Calculated properties

Within LAK on r²SCAN geometries, a Zn atom (bonded to 4 O at 1.90 to 2.05 Å) in InGaZnO4 (amorphous, quench rate = 270 K/ps) (non-defective cell, melt-quench realization 2) (remark: such values missed their lab check; a learned potential made the glass) is found to have a ⁶⁷Zn NMR quadrupolar coupling parameter C_Q of -19.8 MHz. Within r²SCAN+rVV10, the reaction O-H* + Hf(MeCp)2Me(OMe) → O-Hf(MeCp)2(OMe)* + CH4 (Hf(MeCp)2Me(OMe) = methoxo(methyl)bis(methylcyclopentadienyl)hafnium) at a full inhibitor layer of acetic acid (bound by AcOH + OH* → C2H3O2* + H2O; 3.4 per nm²) on amorphous SiO2 with 4.1 OH per nm² (1.45 nm² cell) (remark: not checked against measurements; one patch of a glass that a learned potential made; the slab has a lower form) is found to have an apparent barrier (transition state vs. separated reactants) of 0.83 eV, an E_TS − E_IS, with the adsorbed state as initial state (IS) of 1.70 eV and a ΔE_TS, inhibited minus uninhibited surface, each at its best site of 1.56 eV. The reaction C5H7O2* + H2 → Hacac + H* at a full inhibitor layer of acetylacetone (enol) (bound by Hacac → C5H7O2* + ½ H2; 3.3 per nm²) on bare Mo(110) (1.54 nm² cell, gas at 10 Pa) was studied in transition-state theory on rev-vdW-DF2//r²SCAN+rVV10 (remark: r2SCAN+rVV10 missed its lab check on layers' densities and losses), where its Arrhenius activation energy for reaction from the adsorbed state (250 °C) equals 0.74 eV, its decadic logarithm of the rate coefficient in s⁻¹ for reaction out of the adsorbed state at 250 °C equals 2.2, its log10 of the rate constant of the reverse reaction in s⁻¹ at 250 °C equals 11.3 and its decadic logarithm of the reaction probability per incident molecule at 250 °C equals -10.0. Within ωB97M-V with measured sublimation enthalpies, the reaction RuCl4(g) → Ru(s) + 2 Cl2(g) (remark: this method missed its lab check) is found to have a reaction enthalpy ΔH at T = 298 K of 0.87 eV.